Calculated properties

TiTaMnIr (space group F-43m)
functional: SevenNet-l3i5 (machine-learned potential)
bulk modulus: 235 GPa